When the (210) surface of cubic Ba₂PbTiO₆ (barium lead titanium oxide) (space group Fm-3m) is calculated with r2SCAN meta-GGA, the surface energy σ is 0.98 J/m².
When the (10-11) surface of rhombohedral La₂NiIr₃ intermetallic (space group R-3m) (no spin) is calculated with r2SCAN meta-GGA, the surface energy σ is 1.57 J/m².
When the (011) surface of monoclinic NaVCl₆ (sodium vanadium chloride) (space group C2/c) is calculated with r2SCAN+rVV10 (remark: perhaps lowered by a distortion), the surface energy σ is 0.15 J/m².
When the tetragonal As8 Be2 Ga3 In1 Sn2 (001) surface (space group P-4) is calculated with r2SCAN meta-GGA, the surface energy σ is 0.92 J/m².
We ran r2SCAN meta-GGA on the hexagonal H1 La1 Te1 (11-22) surface (space group P-6m2) and found that its surface energy σ is 0.79 J/m².
When the (012) surface of TlPO3 (space group P212121) is calculated with r2SCAN meta-GGA, the surface energy σ is 0.20 J/m².
We ran r2SCAN meta-GGA on the tetragonal Al1 As4 Ga1 Hg1 Si1 (110) surface (space group I-4) and found that its surface energy σ is 0.65 J/m².
We ran r2SCAN meta-GGA on the (331) surface of cubic PdScTe (palladium scandium telluride) (space group F-43m) and found that its surface energy σ is 0.38 J/m².
We ran r2SCAN+rVV10 on the monoclinic Se3 Si2 Te1 (11-2) surface (space group C2) and found that its surface energy σ is 0.61 J/m².
We ran r2SCAN meta-GGA on the (102) surface of orthorhombic KCdP₃ (potassium cadmium phosphide) (space group P2₁2₁2₁) and found that its surface energy σ is 0.39 J/m².
When the monoclinic As2 H1 La2 P3 Si2 (100) surface (space group P2₁) is calculated with r2SCAN meta-GGA, the surface energy σ is 0.69 J/m².
We ran r2SCAN+rVV10 on the (010) surface of CsNaY3(O2)F9 (space group P1) and found that its surface energy σ is 0.60 J/m².